DFT results

optB88-vdW gives CaPtGeSi2 (space group I4mm) a volume per atom of 18.8 Å^3/atom.

PBEsol+SOC predicts that In3AlPAs3 (space group R3m) (remark: doubtful: it includes the strain energy of another functional's geometry) has a ΔE_f of -0.24 eV atom⁻¹.

DFT (r2SCAN) predicts that Ca2LaCu (space group P4mm) has an intrinsic resistivity at 300 K of 122.6 micro-ohm cm.

DD-RSH-CAM predicts that Zr3S2Se4 (space group R3) (+2% [0001] uniaxial strain, lateral dimensions fixed) has a computed minimum direct energy gap of 1.933 eV.

DFT (PBEsol) predicts that Cd2SnSiP4 (space group I-42m) (remark: doubtful: the gap is so narrow that the bands may be inverted) has a CBM effective mass of 0.06 m_e.

DFT (r2SCAN) predicts that ScWF6 (space group Fm-3m) has a ΔE_f of -3.01 eV atom⁻¹.

GAM predicts that ZnCd2HgSe4 (space group Cm) has a modulus of rigidity (Hill average) of 15.33 GPa, an E_VRH of 40.55 GPa, a largest normal-mode wavenumber at the simulation cell's Brillouin-zone center of 168.1 cm⁻¹, a polycrystalline Poisson's ratio ν (Hill average) of 0.322, a polycrystalline P-wave velocity of 3.241 km s⁻¹ and an aggregate shear-wave velocity V_S of 1.661 km s⁻¹.

DFT-LDA gives LaYIn2Sc4Te4 (space group I4mm) (remark: doubtful: the cell and its end members may not have kept one structure) a mixing enthalpy with respect to P4mm YInSc2Te2 and P4mm LaInSc2Te2 of 4.084 meV/atom.

M06-2X predicts that OsNO2F6 (space group Cmmm) (at 6 GPa) has a computed bandgap energy of 7.25 eV.

rMS-RPBEl gives Nb3N (space group P-6m2) (on the lattice of Re3N) an electronic DOS in a window of about ±0.2 eV centered on the Fermi energy of 0.730 states/eV per atom and an average band velocity magnitude at E_F of 4.026 10⁵ m/s.

LC-ωPBE+SOC gives TlAsS2 (space group R3m) (remark: without LO-TO splitting) an ω_max(Γ) of 324 cm⁻¹.

MS-PBEl gives ScPt2Ag (space group P4/mmm) a ΔE_f of -0.73 eV atom⁻¹.

hybrid DFT (HSE06) gives InGaAl2Sb4 (space group Amm2) (remark: doubtful: it includes the strain energy of another functional's geometry) a ΔE_f of -0.25 eV atom⁻¹.

DFT (r2SCAN) gives Y3PS2 (space group Immm) a Debye temperature from elastic wave velocities of 428.0 K.

SCAN gives V2WMo (space group Fm-3m) a computed bandgap energy of 0.00 eV.

hybrid DFT (HSE06) predicts that BeZnCdTe3 (space group Cc) has a computed bandgap energy of 2.50 eV.